{"formula": "initially bare Cu(100), then modified (added Cl: 1.0 per nm²)", "case": "recoil ejection of Cu from the surface, kick along the outward normal to the Cu atom, which has 8 Cu-Cu and 1 Cu-Cl bonds to the surface and lies 1.67 Å below the highest atom, 1.01 nm² cell at 0 K, one trajectory after a recoil of 5.337 eV", "xc": "r²SCAN molecular dynamics", "atomic-sphere magnetic moment of the Cu at t = 143.52 fs [μB]": 0.24, "atomic-sphere magnetic moment of the Cu at t = 188.17 fs [μB]": 0.28}